* Ti2SiN (P63/mmc): r2SCAN meta-GGA bulk modulus B0 193 GPa